Simulation summary

Crystal & Symmetry & Method & in-plane electron effective mass m*$_{ab}$ [mₑ] & Electron effective mass m$_e$* along the c direction [mₑ] \\
\hline
Cr2 O8 Zr1 & P-3m1 & r2SCAN+rVV10 & 1.0 & 5.6 \\